Within HSE06 on r2SCAN geometries, a Zn atom (bonded to 5 O; 3.59 Å from the defect) at an O vacancy (charge 0; the missing O was bonded to 1 Ga and 2 Zn; nearest metals Ga at 1.5 Å, Zn at 1.7 Å, Zn at 1.9 Å, Ga at 2.7 Å and Ga at 2.7 Å) in amorphous InGaZnO$_4$ generated with a cooling rate of 270 K/ps (remark: such values missed their lab check; a learned potential made the glass; includes a lasting rearrangement of the glass) is found to have a ⁶⁷Zn quadrupole coupling C_Q (eQV_zz/h) of 19.1 MHz.